{"compound": "MgZrRhZn", "space_group": "F-43m", "system": "Ca at the Mg position, 1 in 8", "method": "DFT-r2SCAN", "substitution energy E_sub [eV]": 0.89}
{"compound": "Y2PdAs2", "space_group": "P63mc", "system": "Pt at the Pd position, 1 in 8", "method": "AM05", "remark": "doubtful: it includes the strain energy of another functional's geometry", "substitution energy E_sub [eV]": -0.10}
{"compound": "TiMo3Se7Te", "space_group": "P1", "system": "S at the Se position (site 3 of 7), 1 in 14", "method": "r2SCAN+D3(BJ)", "substitution energy E_sub [eV]": -0.39}
{"compound": "RuAl2", "space_group": "I4/mmm", "system": "Nb at the Al position, 1 in 18", "method": "DFT-PBEsol", "remark": "doubtful", "substitution energy E_sub [eV]": 1.69}
{"compound": "Na2PbCdCl6", "space_group": "R3", "system": "Ag at the Na position (site 1 of 2), 1 in 8", "method": "DFT-r2SCAN", "substitution energy E_sub [eV]": 2.93}
{"compound": "InGa3Se3S", "space_group": "R3m", "system": "Al at the Ga position (next to 1 Ga and 3 S), 1 in 12", "method": "HSE06+D3(BJ)", "remark": "doubtful: it includes the strain energy of another functional's geometry", "substitution energy E_sub [eV]": -0.46}
{"compound": "CsRb4Br5", "space_group": "Immm", "system": "Sr at the Rb position (site 2 of 2), 1 in 12", "method": "DFT-PBEsol", "substitution energy E_sub [eV]": 0.70}
{"compound": "InGaN2", "space_group": "Pm", "system": "Si at the Ga position (site 2 of 3), 1 in 6", "method": "PBEsol+D3(BJ)", "remark": "doubtful: it includes the strain energy of another functional's geometry", "substitution energy E_sub [eV]": -0.80}
{"compound": "AlB2-type uranium diboride", "system": "La at the U position, 1 in 12", "method": "DFT-HSE06", "substitution energy E_sub [eV]": 2.30}
{"compound": "lanthanum tantalate", "space_group": "Cmc21", "system": "C at the O position (site 3 of 4), 1 in 16", "method": "DFT-PBEsol", "substitution energy E_sub [eV]": 8.98}
{"compound": "CsC2N2I3", "space_group": "Pmmn", "system": "O at the N position, 1 in 8", "method": "DFT-PBEsol", "substitution energy E_sub [eV]": -1.46}
{"compound": "CuAu-type NbIr", "system": "W at the Ir position, 1 in 16", "method": "DFT-HSE06", "remark": "doubtful: it includes the strain energy of another functional's geometry", "substitution energy E_sub [eV]": 2.01}
{"compound": "Y2MnPt3Si4", "space_group": "P-4m2", "system": "Mg substituting for Mn, 1 in 4", "method": "DFT-HSE06", "remark": "doubtful: it includes the strain energy of another functional's geometry", "substitution energy E_sub [eV]": -7.39}
{"compound": "CuAu-ordered copper indium sulfide", "system": "Al at the In position, 1 in 8", "method": "DFT-HSE06", "remark": "doubtful: it includes the strain energy of another functional's geometry", "substitution energy E_sub [eV]": -1.29}
{"compound": "Rb2OsF2Br4", "space_group": "C2/m", "system": "Ta at the Os position, 1 in 4", "method": "DFT-PBEsol", "remark": "doubtful", "substitution energy E_sub [eV]": -5.18}
{"compound": "Ni3Ga2Al", "space_group": "P-3m1", "system": "Zn at the Ga position, 1 in 12", "method": "r2SCAN+SOC", "substitution energy E_sub [eV]": 0.16}